Q: What does r2SCAN give for orthorhombic perovskite yttrium scandate?
A: The average volume per atom is 12.2 Å³/atom.

Q: What does r2SCAN give for Al1 B12 Li1 Mg2 Y2(011) surface (No. 25)?
A: The surface energy per unit area is 2.04 J m⁻².

Task: estimate the the Bethe-Salpeter equation (on r2SCAN's bands) result for RhTa5O10F8 (P-1).
Answer: Eb^BSE (lowest singlet exciton) 3.379 eV, singlet–triplet energy gap ΔEST 616.6 meV and splitting between the lowest singlet and the first non-dark singlet 2828 meV

Q: What does r2SCAN+rVV10 give for Na3AgTe2 (Ibam)?
A: The theoretical electronic band gap is 2.47 eV.

Task: estimate the r2SCAN result for the (11-21) surface of RhSn (P-62m).
Answer: surface energy per unit area 1.47 J m⁻²

Q: What does r2SCAN give for MgAu4Zn3 (R-3m)?
A: The mass per unit volume is 13.06 g/cm³, the energy relative to the most stable decomposition products is 6 meV/atom, the cohesive energy Ec is 2.78 eV/atom and the DOS at EF is 0.23 per eV per atom.

Task: estimate the r2SCAN result for Sc2Mg3Ga2B8 (P-6m2).
Answer: average volume per atom 11.7 Å³/atom

Q: What does r2SCAN+U give for 2H-YCuO2 (No. 194) (temperature: 300)?
A: The largest principal value of the r2SCAN+U BTE lattice thermal conductivity tensor at 300 K is 28.18 W/(m K), the average κL at 300 K without isotope scattering (r2SCAN+U, phonon BTE) is 22.88 W/(m K), the relative weight of four-phonon processes in the scattering of heat-conducting phonons at 300 K (r2SCAN+U Boltzmann transport) is 12.3 %, the phonon mean free path at 50% cumulative lattice thermal conductivity at 300 K (BTE, r2SCAN+U) is 156.2 nm, the lattice thermal conductivity along the a axis at 300 K from the Boltzmann transport equation with r2SCAN+U is 19.61 W/(m K) and the lattice contribution to the thermal conductivity along b at 300 K (Peierls–Boltzmann equation, r2SCAN with a Hubbard U correction) is 19.61 W/(m K).

Q: What does r2SCAN+rVV10 give for WBSe3 (P-3m1)?
A: The heat of formation is -0.46 eV/atom.

Task: estimate the r2SCAN result for B2 O23 Si8 Zn4 (No. 1).
Answer: high-frequency relative permittivity 2.41, frequency of the lowest-lying optic mode at the zone centre 55 1/cm and maximum phonon frequency ω_max at Γ (with NAC) 1448 1/cm

Q: What does HSE06 give for pyrite-type NiSe2 (Pa-3)?
A: The theoretical minimum vertical gap between the valence and conduction bands is 1.60 eV.

Task: estimate the r2SCAN+rVV10 result for potassium niobium selenide (KNbSe2) (No. 8).
Answer: heat of formation -1.17 eV/atom

Q: What does Boltzmann equation in PET-MAD, on a structure that the potential relaxed and DFT didn't give for intermetallic Cs2AuBi (No. 63) (temperature: 300)?
A: The MLIP-predicted mean relative line width of the phonon modes at 300 K from the Peierls-Boltzmann equation is 5.94 %.

Q: What does strained cells' levels (r2SCAN, without spin-orbit coupling) give for antimony telluride (Sb2Te3) (No. 62) (temperature: 600, bands: hse06, carriers: electrons, doping: 19)?
A: The electron DP constant is 2.1 eV.

Q: What does r2SCAN give for cesium mercury cadmium bromide (Cs2HgCdBr6) (No. 225)?
A: The average volume per atom is 34.6 Å³/atom.

Q: What does r2SCAN give for intermetallic Ba2Ni2Cu (No. 186)?
A: The λ⟨ω²⟩ is 30 meV² and the α²F-weighted log-average phonon energy from r2SCAN, including any correction for SOC is 7.0 meV.

Task: estimate the Boltzmann equation in PET-MAD, on a structure that the potential relaxed and DFT didn't result for CuPtO2 (Pmmm) (temperature: 300, grain: 50).
Answer: mean phonon thermal conductivity κph at 300 K and 50 nm grain size from the Boltzmann transport equation with a machine-learned interatomic potential 15.92 W/(m K)

Q: What does r2SCAN with the gap of VASP's r2SCAN+rVV10, with independent particles give for Ag3Ge5P6 (I-43m) (gap: own, wavelength: 365, period: 100, width: 30, height: 150)?
A: The index of refraction of the film at 365 nm is 3.93 and the 365 nm k value of the film is 2.64.

Task: estimate the r2SCAN result for intermetallic Cu3Ga3Al (No. 164).
Answer: r2SCAN resistivity of a square wire of width 8 nm at 300 K 17.8 μΩ·cm

Task: estimate the r2SCAN+rVV10 result for a (201)-oriented surface of calcium telluride (CaTe2) (No. 205).
Answer: surface energy per unit area 0.55 J m⁻²

Task: estimate the phonons alone in r2SCAN, at 300 K result for molybdenum aluminum boride (Mo2Al3B2) (No. 65) (spin-orbit: if heavy).
Answer: intrinsic (phonon-limited) resistivity ρe-ph at T = 300 K (r²SCAN plus SOC correction, if any) 17.52 μΩ·cm and electron mean free path λ at 300 K (r2SCAN, with any SOC correction) 7.5 nm

Q: What does r2SCAN with the gap of HSE06, with independent particles give for ScNb3O6 (P6322)?
A: The 365 nm k value of the film is 1.16 and the index of refraction of the film at 365 nm is 3.58.

Q: What does r2SCAN give for the (010) surface of SbAs3O6 (P21)?
A: The surface energy per unit area is 0.06 J m⁻².

Task: estimate the a photodiode's simulation (drift-diffusion, with HSE06's gap and AMSET on r2SCAN's bands) result for rhombohedral aluminum carbide (No. 166) (wavelength: 250, thickness: 2000, diameter: 50, bias: 3, gap: HSE06, bands: semilocal).
Answer: photodiode f_3dB 11.48 GHz, quantum efficiency η at λ = 250 nm 100 %, bandwidth-efficiency product (BEP) 11.48 GHz and saturation current density J_sat 772.1 A/cm²

Q: What does r2SCAN give for tungsten rhenium carbide (W2Re2C) (No. 164)?
A: The shear elastic modulus is 150 GPa and the Young modulus is 394 GPa.

Task: estimate the r2SCAN+rVV10 result for scandium indium selenide (ScInSe2) (No. 166).
Answer: mass per unit volume 5.27 g/cm³, energy relative to the most stable decomposition products 36 meV/atom and cohesive energy Ec 4.43 eV/atom

Task: estimate the HSE06 result for Bi1 Cl1 Dy1 Nd1 O4 (No. 99).
Answer: average volume per atom 17.5 Å³/atom

Q: What does PBEsol give for Ba4GaAl5MoO16 (I-4m2)?
A: The B0 is 91 GPa.

Q: What does r2SCAN give for Cu1 Rb1 Se3 Te1 (No. 19)?
A: The mass per unit volume is 4.87 g/cm³, the energy relative to the most stable decomposition products is 15 meV/atom and the cohesive energy Ec is 2.90 eV/atom.

Task: estimate the r2SCAN result for BeSi4S9 (P42/mnm).
Answer: shear elastic modulus 9 GPa and Young modulus 25 GPa

Task: estimate the r2SCAN result for copper scandium telluride (CuScTe2) (No. 156) (temperature: 300).
Answer: c-axis lattice thermal conductivity at 300 K from the Boltzmann transport equation with r2SCAN 3.09 W/(m K)

Q: What does r2SCAN give for gallium zirconium nitride (GaZr3N2) (No. 194)?
A: The r2SCAN square-wire resistivity ρ (w = 8 nm, T = 300 K, any SOC correction included) is 86.5 μΩ·cm, the electron transport relaxation time τtr at 300 K (Drude model, r2SCAN, incl. any SOC correction) is 7.8 fs, the Ziman resistivity ρe-ph at T = 77 K (r²SCAN plus SOC correction, if any) is 7.63 μΩ·cm, the plasma frequency (r2SCAN, with any SOC correction) is 3.04 eV, the temperature coefficient of the phonon-limited resistivity at 300 K (r2SCAN, with any spin-orbit correction) is 0.408 % per K and the resistivity along the most resistive direction divided by that along the least resistive (r²SCAN, any spin-orbit correction included) is 1.01.